r2SCAN on r2SCAN+rVV10 geometries run on Ir(111) (clean surface), reacted H2 (split into 2 × H (on Ir)), areal coverage of 0.98 per square nanometer (remark: other products may be lower) finished: Φ (with adsorbate) = 5.52 eV
r2SCAN on r2SCAN+rVV10 geometries run on bare NiAl(110), reacted COS (split into CO (on Ni) and S (on Al and Ni)), coverage 1.08 per nm² (remark: other products may be lower) finished: Φ (with adsorbate) = 4.99 eV
r2SCAN on r2SCAN+rVV10 geometries run on Mo(110) (clean surface), intact adsorbed N2, areal coverage of 0.89 per square nanometer finished: Φ (with adsorbate) = 4.66 eV
r2SCAN on r2SCAN+rVV10 geometries run on Ru(0001) (clean surface), intact adsorbed H2S, areal coverage of 0.99 per square nanometer (remark: at best metastable, as a reacted form is lower) finished: Φ (with adsorbate) = 4.32 eV
r2SCAN on r2SCAN+rVV10 geometries run on pristine RuAl (110) facet, intact adsorbed MeOH, areal coverage of 1.00 per square nanometer finished: Φ (with adsorbate) = 3.97 eV
r2SCAN on r2SCAN+rVV10 geometries run on clean CoSi2(111) with the surface stacking sequence Si/Co/Si, intact adsorbed Sn(NMe2)4, areal coverage of 0.91 per square nanometer (remark: partly dissociated, with a bond stretched by over 18%; at best metastable, as a reacted form is lower) finished: Φ (with adsorbate) = 3.41 eV
r2SCAN on r2SCAN+rVV10 geometries run on Cu(111) (clean surface), reacted GeH2 (split into Ge (on Cu) and 2 × H (on Cu)), areal coverage of 1.14 per square nanometer (remark: other products may be lower) finished: Φ (with adsorbate) = 4.86 eV
r2SCAN on r2SCAN+rVV10 geometries run on pristine TiN (100) facet, intact adsorbed GaMe3, areal coverage of 0.86 per square nanometer finished: Φ (with adsorbate) = 2.94 eV
r2SCAN on r2SCAN+rVV10 geometries run on bare Rh(111), reacted SiMe3Cl (split into C2H6Si (on Rh), CH3 (on Rh) and Cl (on Rh)), coverage 1.01 per nm² (remark: other products may be lower) finished: Φ (with adsorbate) = 4.41 eV
r2SCAN on r2SCAN+rVV10 geometries run on bare NiSi(010), in the setting Pnma, whose b is the shortest axis, intact adsorbed MeOH, coverage 0.89 per nm² (remark: the thin slab distorts; the surface is metastable, as it has a lower form) finished: Φ (with adsorbate) = 4.04 eV
r2SCAN on r2SCAN+rVV10 geometries run on bare cubic TaN(100), distorted, reacted Cl2 (split into 2 × Cl (on Ta)), coverage 0.65 per nm² (remark: the thin slab distorts; the surface is metastable, as it has a lower form; other products may be lower) finished: Φ (with adsorbate) = 3.99 eV
r2SCAN on r2SCAN+rVV10 geometries run on W(110) (clean surface), reacted GaMe3 (split into CH3Ga (on W) and 2 × CH3 (on W)), areal coverage of 0.88 per square nanometer (remark: other products may be lower) finished: Φ (with adsorbate) = 4.21 eV